DFT results

PBEsol predicts that a 3-atom Nb cluster on TiN(111), with a full layer of O in the places of the next N (lowest form found, unreacted with the surface) (remark: the same calculation in r2SCAN+rVV10 missed its lab check; rests on an intact structure that is metastable against reacting with the surface; an idealized termination) has a binding energy per atom relative to isolated adatoms (positive = bound) of -0.21 eV and an energy per atom relative to the bulk metal of 1.80 eV.

PBEsol gives zinc cluster (n = 3) on a monolayer MoSe₂ support (best structure from the search, no reaction with the substrate) (remark: the same calculation in r2SCAN+rVV10 missed its lab check) a binding energy per atom relative to isolated adatoms (positive = bound) of 0.28 eV, an E_(N−1) + E1 − EN (adsorbed clusters and isolated adatom) of 0.58 eV, an energy per atom relative to the bulk metal of 1.12 eV and a per-atom atomization energy of the supported cluster, to free atoms and the bare surface of 0.46 eV.

r2SCAN+rVV10 gives a 2-atom Zn cluster on Cu(111) (lowest form found, unreacted with the surface) (remark: this method missed its lab check) a binding energy per atom relative to isolated adatoms (positive = bound) of -0.01 eV, an E_(N−1) + E1 − EN (adsorbed clusters and isolated adatom) of -0.01 eV, an energy per atom relative to the bulk metal of 0.17 eV and a per-atom atomization energy of the supported cluster, to free atoms and the bare surface of 1.52 eV.

rev-vdW-DF2 gives a 5-atom W cluster on CH₃-terminated Si(111), with one CH₃ per top-layer Si atom (best structure from the search, no reaction with the substrate) (remark: the same calculation in r2SCAN+rVV10 missed its lab check; the intact adatom is only metastable; rests on an intact structure that is metastable against reacting with the surface) a binding energy per atom relative to isolated adatoms (positive = bound) of 4.56 eV and an E_(N−1) + E1 − EN (adsorbed clusters and isolated adatom) of 6.65 eV.

PBEsol predicts that the Ru_n cluster (n = 2) on silylated α-cristobalite SiO₂(101) (OSiMe3 coverage 2.4 nm⁻², OH coverage 2.4 nm⁻²) (best structure from the search, no reaction with the substrate) (remark: the same calculation in r2SCAN+rVV10 missed its lab check; may include a change of the surface itself; an atom lies within the surface; rests on an intact structure that is metastable against reacting with the surface; the flat form isn't level) has a binding energy per atom relative to isolated adatoms (positive = bound) of 1.00 eV, an E_(N−1) + E1 − EN (adsorbed clusters and isolated adatom) of 2.00 eV, an energy per atom relative to the bulk metal of 5.05 eV and a per-atom atomization energy of the supported cluster, to free atoms and the bare surface of 2.72 eV.

PBEsol predicts that a 2-atom Nb cluster on Rh(111) (lowest form found, unreacted with the surface) (remark: the same calculation in r2SCAN+rVV10 missed its lab check) has a binding energy per atom relative to isolated adatoms (positive = bound) of -0.20 eV, an E_(N−1) + E1 − EN (adsorbed clusters and isolated adatom) of -0.39 eV and an energy per atom relative to the bulk metal of 0.23 eV.

RPBE gives a 2-atom Fe cluster on the clean TiSi₂ (C54) (001) surface (most stable structure found, including reactions with the surface) (remark: the same calculation in r2SCAN+rVV10 missed its lab check; may include a change of the surface itself; it reacts with the surface, and a lower structure may well be missing; the thin slab distorts; the surface is metastable, as it has a lower form) a binding energy per atom relative to isolated adatoms (positive = bound) of -0.02 eV, an energy per atom relative to the bulk metal of -0.14 eV and a per-atom atomization energy of the supported cluster, to free atoms and the bare surface of 4.40 eV.

RPBE predicts that a 6-atom Zn cluster on θ-TaN(0001), with a full layer of NH in the places of the next N (lowest form found, unreacted with the surface) (remark: the same calculation in r2SCAN+rVV10 missed its lab check; an idealized termination) has a binding energy per atom relative to isolated adatoms (positive = bound) of 0.07 eV, an energy per atom relative to the bulk metal of 0.67 eV and a per-atom atomization energy of the supported cluster, to free atoms and the bare surface of 0.07 eV.

RPBE gives an adsorbed Mg 2-mer on O-modified Ru(0001) (2×2 adlayer, θ = 1/4, hcp threefold sites) (best structure from the search, no reaction with the substrate) (remark: the same calculation in r2SCAN+rVV10 missed its lab check; rests on an intact structure that is metastable against reacting with the surface) a binding energy per atom relative to isolated adatoms (positive = bound) of 0.07 eV, an E_(N−1) + E1 − EN (adsorbed clusters and isolated adatom) of 0.14 eV, an energy per atom relative to the bulk metal of -0.47 eV and a per-atom atomization energy of the supported cluster, to free atoms and the bare surface of 1.80 eV.

rev-vdW-DF2 gives manganese cluster (n = 3) on a monolayer WS₂ support (best structure from the search, no reaction with the substrate) (remark: the same calculation in r2SCAN+rVV10 missed its lab check; its magnetic state differs between methods) a binding energy per atom relative to isolated adatoms (positive = bound) of 0.84 eV.

rev-vdW-DF2 predicts that a 6-atom platinum cluster on the bare (110) surface of rutile TiO₂ (best structure from the search, no reaction with the substrate) (remark: the same calculation in r2SCAN+rVV10 missed its lab check; depends on the slab's thickness) has a binding energy per atom relative to isolated adatoms (positive = bound) of 1.71 eV, an E_(N−1) + E1 − EN (adsorbed clusters and isolated adatom) of 2.17 eV, an energy per atom relative to the bulk metal of 1.67 eV, a splitting energy into 4-atom + 2-atom adsorbed clusters of 3.03 eV and a splitting energy into 3-atom + 3-atom adsorbed clusters of 2.55 eV.